DFT results

SmZrPt₆ (P4/mmm, tetragonal)
functional: r2SCAN meta-GGA
bulk modulus: 204 GPa

AcCu₃ (P6₃/mmc, hexagonal)
functional: r2SCAN meta-GGA
bulk modulus: 67 GPa

La₃Mn₄Sn₄ (Immm, orthorhombic)
functional: r2SCAN meta-GGA
bulk modulus: 66 GPa

Hf₂B₃ (R-3m, rhombohedral)
functional: r²SCAN+rVV10
bulk modulus: 223 GPa